Simulation summary

We ran GW (G₀W₀@r²SCAN) on AgInTeSe (Cc) and found that its calculated bandgap is 1.06 eV. When a Ba-on-Bi antisite (BaBi) in BaBi2O4 (#12) (site 4i at 0.1 0 0.81) is calculated with r²SCAN+rVV10 with HSE06 band edges (remark: further charges may be stable), the ZPL (e⁻ capture at q = 0) is 2.39 eV, the reorganization energy for electron capture by the q = 0 defect is 0.84 eV, the average vibrational quantum for electron capture by a centre of charge 0 is 32 meV, the lower-bound Huang-Rhys factor for capture of an electron by the defect with charge 0 is 26.0, the classical barrier height Eb for radiationless electron capture at defect charge 0 is 0.72 eV and the emission peak energy for radiative electron capture in charge state 0 is 1.56 eV. We ran r²SCAN+SOC on hole transport in shimazakiite-4O (Ca2B2O5) (remark: The holes are so heavy that they may hop rather than move in bands, which the calculation assumes) and found that its maximum PF/τ at 300 K is 5.8 ×10¹⁰ W/(m K² s), its maximum PF/τ at 600 K is 7.9 ×10¹⁰ W/(m K² s) and its maximum PF/τ at 900 K is 9.0 ×10¹⁰ W/(m K² s). We ran r²SCAN+U+rVV10 shifted to the HSE06 gap on WOF3 (C2/m) and found that its direct absorption coefficient at 589 nm is 27 per μm. We ran r2SCAN on the 197Au Mössbauer spectrum of AuZn2Ga (#11) and found that its nuclear quadrupole splitting of Au is 2.30 mm/s, its electric field gradient (EFG) Vzz at gold nuclei is 20.3 ×10²¹ V/m² and its EFG asymmetry parameter η at the Au site is 0.64. We ran r2SCAN on VW2Al8 (#12) and found that its stiffness coefficient c15 is -8.4 GPa. We ran HSE06+SOC on hole transport in C4H10CuIN2 (#12) and found that its Seebeck coefficient at 300 K and a carrier concentration of 1e+18 cm⁻³ is 666 uV/K, its Seebeck coefficient at 300 K and a carrier concentration of 1e+19 cm⁻³ is 467 uV/K, its Seebeck coefficient at 300 K and a carrier concentration of 1e+20 cm⁻³ is 270 uV/K and its Seebeck coefficient at 300 K and a carrier concentration of 1e+21 cm⁻³ is 80 uV/K. We ran r²SCAN+U on Cs3Mo4O4(PO4)3 (P1) and found that its r.m.s. amplitude of vibration of cesium parallel to the a axis at 298 K is 0.183 Å, its r.m.s. amplitude of vibration of cesium parallel to the b axis at 298 K is 0.185 Å, its square root of the c-axis mean-square displacement (MSD) of Cs at 298 K is 0.188 Å, its r.m.s. amplitude of vibration of molybdenum parallel to the a axis at 298 K is 0.078 Å, its r.m.s. amplitude of vibration of molybdenum parallel to the b axis at 298 K is 0.080 Å and its square root of the c-axis mean-square displacement (MSD) of Mo at 298 K is 0.078 Å. When FeCo6 (#12) is calculated with r²SCAN+SOC, the MAE density is 0.012 MJ/m³ and the MAE is 0.0008 meV per magnetic atom. When P-3m1 SrMg2Bi2(10-11) on F-43m SiGe(110) is calculated with r²SCAN+rVV10 with HSE06 band edges (remark: this method missed its lab check), the valence band offset Ev(SrMg2Bi2) − Ev(SiGe) is 0.38 eV. When V4WMn5 (#123) is calculated with r²SCAN+SOC, the MAE density is -0.88 MJ/m³ and the MAE is -0.081 meV per magnetic atom. We ran r2SCAN on MgAl4S7 (Pmn21) (remark: signs depend on the cell's orientation) and found that its Pockels tensor component r23 is 0.61 pm/V, its Pockels tensor component r33 is -0.60 pm/V, its Pockels tensor component r13 is -0.36 pm/V, its Pockels tensor component r51 is -0.32 pm/V and its Pockels tensor component r42 is -0.27 pm/V. When the 197Au Mössbauer spectrum of CsAuTe3 (C2/c) is calculated with r²SCAN+rVV10, the nuclear quadrupole splitting of Au is -4.51 mm/s, the electric field gradient (EFG) Vzz at gold nuclei is -42.5 ×10²¹ V/m² and the EFG asymmetry parameter η at the Au site is 0.01. We ran r²SCAN+SOC on hole transport in SnAs4Se7 (#164) (remark: The undoped crystal's own electrons and holes change the coefficient by 10 μV/K or more up to 10¹⁸ per cm³ at 300 K, up to 10¹⁹ at 600 K and up to 10²⁰ at 900 K, and the second set's often at heavier doping and lower temperature too. Those values, of which some even have their sign reversed, hang on the gap, and on giving electrons and holes the same relaxation time. r2SCAN usually makes a gap too narrow. HSE06 gives these bands a gap of 0.42 eV) and found that its maximum PF/τ at 300 K is 12 ×10¹⁰ W/(m K² s), its maximum PF/τ at 600 K is 22 ×10¹⁰ W/(m K² s) and its maximum PF/τ at 900 K is 30 ×10¹⁰ W/(m K² s). We ran r2SCAN on SrIrO4 (#36) and found that its electric field gradient (EFG) Vzz at iridium nuclei is -20.6 ×10²¹ V/m² and its EFG asymmetry parameter η at the Ir site is 0.89. When the magnesium germanium arsenide (001) (I-42d)/cadmium tin phosphide (100) (I-42d) interface, lattice match 3 is calculated with r²SCAN+rVV10 with dielectric-dependent hybrid r²SCAN band edges (remark: not checked against measurements), the valence band offset Ev(MgGeAs2) − Ev(CdSnP2) is 0.12 eV. We ran r²SCAN+rVV10 on a potassium magnesium hydride (100) (Pm-3m)/lanthanum yttrium oxide (100) (Pnma) stack and found that its work of interfacial separation is 1.27 J/m², its shortest interatomic distance across the interface is 1.96 Å and its interfacial dipole shift is 0.03 eV. We ran r2SCAN on RhIr2Al3 (#123) and found that its electric field gradient (EFG) Vzz at iridium nuclei is -1.19 ×10²¹ V/m², its EFG asymmetry parameter η at the Ir site is 0.00, its magnitude of the Ir quadrupole coupling constant is 23.5 MHz and its position of the highest-frequency peak in the iridium NQR spectrum is 11.8 MHz. When TaNiRuPt (#47) is calculated with r2SCAN, the electric field gradient (EFG) Vzz at platinum nuclei is 14.2 ×10²¹ V/m² and the EFG asymmetry parameter η at the Pt site is 0.54. When AgCuZnSnTe4 (#82) is calculated with r²SCAN+rVV10, the one-dimensional rms displacement of Ag atoms at 0 K is 0.052 Å, the one-dimensional rms displacement of Cu atoms at 0 K is 0.053 Å, the one-dimensional rms displacement of Zn atoms at 0 K is 0.052 Å, the one-dimensional rms displacement of Sn atoms at 0 K is 0.041 Å and the one-dimensional rms displacement of Te atoms at 0 K is 0.041 Å. We ran r2SCAN on migration of the P_Si–v_Si pair in 3C-SiC (q = +1) (remark: With closed shells: In r2SCAN the search met a form with two or more host atoms on other elements' sites, 3.4 eV under the path's top; only the highest hops were relaxed with spin polarisation; At the saddle of hop 3, ⟨S²⟩ is above 1, so a quintet or higher spin is mixed in too; At the saddle of hop 3, a fresh start with opposite moments came out 0.11 eV below the relaxed run, with a largest force of 0.31 eV/Å) and found that its migration barrier at least along [1 0 0] is 5.63 eV and its highest transition-state energy among solute hops is 5.63 eV. When the 189Os Mössbauer spectrum of Na2CdOsO6 (P21/c) is calculated with r2SCAN, the Os quadrupole interaction eQV_zz is 0.38 mm/s, the electric field gradient (EFG) Vzz at osmium nuclei is 0.54 ×10²¹ V/m² and the EFG asymmetry parameter η at the Os site is 0.97. We ran r²SCAN+rVV10 shifted to the HSE06 gap on Sr2ZnBiN (#11) and found that its calculated excess of the optical onset over the energy gap is 0.22 eV and its threshold energy for direct absorption of 10 per micrometer is 2.15 eV. We ran r2SCAN on Ca2PtSn3 (#8) and found that its electric field gradient (EFG) Vzz at platinum nuclei is -6.32 ×10²¹ V/m² and its EFG asymmetry parameter η at the Pt site is 0.49.